DFT results

| formula | space group | case | method | result |
|---|---|---|---|---|
| tetragonal CoFe3S4 | I-42m | - | PBEsol+SOC | calculated electronic band gap 0.00 eV |
| L10 ZnPt | P4/mmm | on the lattice of MnPt | HSE12 | D(E) averaged from about 0.4 eV below to about 0.4 eV above EF 0.196 states/eV per atom; highest phonon frequency at q = 0 for the cell used in the calculation 163.6 cm-1 |
| cubic NbGaF6 | Fm-3m | - | PBEsol | mh* (harmonic average over directions) 0.900 mₑ; Hill shear modulus 3.77 GPa; E_Hill 10.59 GPa; elastic stiffness constant C11 38.38 GPa; elastic stiffness constant C12 8.92 GPa |
| rhombohedral Pd2Mo3V3 | R32 | - | PBEsol | bulk modulus B 241 GPa |